Co9B2Ge4 (I-42m) was studied in DFT-r2SCAN, where its density of states within about 0.4 eV of the Fermi energy equals 0.590 states/eV per atom, its spin polarization around the Fermi energy equals -30.14 % and its largest single-site spin moment (m_max) equals 0.951 μB. AgCu2GaS4 (I-42m, No. 121) was studied in r²SCAN+D3(BJ)-ATM, where its density of states within about 0.4 eV of the Fermi energy equals 0.608 states/eV per atom.